First-principles data

HSE06 on r2SCAN geometries run on Ga-site-doped GaAs (F-43m) with 6.9×10²⁰ Y atoms per cm³ (3.12% of that sublattice), without spin-orbit coupling, periodic arrangement of neutral dopant atoms, undoped bulk r2SCAN cell dimensions (remark: not checked against measurements) finished: avg. energy of the Y d level in the CB (vs. VBM) = 2.74 eV, E_min − E_VBM for the Y d level in the conduction band = 2.74 eV, upper edge of the yttrium d resonance in the conduction band with respect to the valence-band maximum = 2.74 eV, fractional occupancy f of the Y d resonance in the conduction band = 0.0 %, projection of the conduction-band Y d level onto the Y atom = 27 %
TASK on r2SCAN geometries run on GaN (P63mc) with Y on 1.39% of the Ga sites (6.1×10²⁰ cm⁻³), periodic array of neutral dopants, at the undoped r2SCAN lattice, no spin-orbit coupling (remark: not checked against measurements) finished: avg. energy of the Y d level in the CB (vs. VBM) = 6.00 eV, E_min − E_VBM for the Y d level in the conduction band = 5.85 eV, upper edge of the yttrium d resonance in the conduction band with respect to the valence-band maximum = 6.10 eV, fractional occupancy f of the Y d resonance in the conduction band = 0.0 %, projection of the conduction-band Y d level onto the Y atom = 33 %